Computed values

[RPBE ΔSCF on r2SCAN+rVV10 geometries] Mo(110) (clean surface), surface Mo atom (bonded to 10 Mo, and to Sn of the adsorbate; level with the adsorbate-free surface's top heavy atom) beside reacted Sn(NMe2)4 (split into C4H12N2Sn (on Mo) and 2 × C2H6N (on Mo)), surface coverage 0.89 nm⁻² (remark: its lab check passed, but had no case like this; other products may be lower): Mo 3d5/2 core-level binding energy (CLBE, Fermi-level reference, aligned to one measured peak) = 227.60 eV, Mo 3d5/2 CLS relative to the substrate component = -0.29 eV